Simulation summary

With DFT-HSE06, we obtain for silver bismuth telluride in P4/mmm a N(E) within ~0.4 eV of EF of 0.327 states/eV per atom.

Calculations on Br1 Mn1 O1 in Pmmn with r2SCAN+rVV10 yield a crystal density of 4.727 g cm⁻³, a mean distance to the closest neighbouring atom of 2.133 Å, an a-axis lattice constant of 3.407 Å, a unit-cell parameter b of 3.767 Å, a unit-cell edge length c of 8.257 Å and a mean distance d_avg of the 4 nearest atoms from the Mn site of 2.028 Å.

With DFT-r2SCAN, we obtain for Ba2Si3O8 in P21 (+0.75% biaxial strain in the (001) plane) (remark: doubtful) a hole effective mass (harmonic mean over directions) of 5.267 m_0.

With DFT-PBEsol, we obtain for Ag2 Sb1 Se4 Sn1 in P2/m (in the Ag2SnSbTe4 lattice) a calculated electronic band gap of 0.0 eV.

Experimentally, unstrained Be5 Fe1 (phase not stated) has a density of 3.289 g/cm³ (X-ray density). With DFT-PBEsol, we obtain for Be5 Fe1 in F-43m (uniaxial strain ε = -1.5% along [001]) a crystal density of 3.481 g cm⁻³, a mean distance to the closest neighbouring atom of 2.140 Å, a shortest Be nearest-neighbour distance of 2.023 Å, a largest Be–ligand distance in the first coordination shell of 2.501 Å and an avg. transverse strain εT of 0.344 %.

With DFT-HSE06, we obtain for Fe3 Re5 in Cmmm a N(E) within ~0.2 eV of EF of 0.565 states/eV per atom.

With PBEsol+DMFT, we obtain for VFeCoGa in P4222 a highest long-lived on-site d-electron moment in the paramagnetic (PM) phase of 0.520 μB, a largest instantaneous d-shell magnetic moment of 1.806 μB and a m*/m_band of 1.806.

Calculations on Cu2 Se1 Te2 in C2/m (in the Ag2Te2Se lattice) with DFT-HSE06 yield a N(E) within ~0.2 eV of EF of 0.537 states/eV per atom.

Calculations on potassium trisulfide in Cmc2_1 with PBEsol+D3(BJ) yield a calculated minimum vertical band gap of 1.313 eV.

With optPBE-vdW, we obtain for FeB-type MnB in Pnma (+0.75% uniaxial strain along [010]) a N(E) within ~0.2 eV of EF of 0.605 states/eV per atom, a spin polarisation near the Fermi level of 30.16 % and a maximum local spin moment of 1.817 μB.

With DFT-PBEsol, we obtain for Cs1 H1 Sb1 in C2/m (remark: without LO-TO splitting) a highest phonon wavenumber at q = 0 (without LO–TO splitting) of 1712 cm-1.

With DFT (LDA), we obtain for Ba1 Br1 O6 Rh1 in P312 a hole effective mass (harmonic mean over directions) of 1.814 m_0.